DFT results

At the hybrid DFT (HSE06) level, a rubidium vacancy defect (v_{Rb}) in hexagonal F3MgRb (4f position, fractional coordinates 1/3, 2/3, 0.1) (remark: further charges may be stable) shows a (−/0) level relative to the valence band maximum of 0.90 eV and a (−/0) level's depth below the conduction band minimum of 8.39 eV.
According to r²SCAN+U, the (010) surface of MgCo2(PO4)2 in P21/c (ending in CoO (out of CoO2) over PO, O (out of CoO2) and O) has a change in distance of the outermost Co atoms from the slab midplane on relaxation of -0.33 Å and a change in distance of the outermost O atoms from the slab midplane on relaxation of -0.01 Å.
At the r²SCAN with HSE06 band edges level, a silicon vacancy defect (v_{Si}) in CdCu2Se3SiTe in Cm, No. 8 (remark: further charges may be stable) shows a number of unpaired electrons per defect of charge +2 of 0.00, a number of unpaired electrons per defect of charge 0 of 0.00, a number of unpaired electrons per defect of charge -1 of 1 and a number of unpaired electrons per defect of charge -2 of 2.
At the DFT (r2SCAN) level, the (001) facet of Ge6La4Mg7 in C2/m, No. 12 (terminated by half a plane of Mg, with LaMg beneath) shows a vacuum work function of 2.87 eV.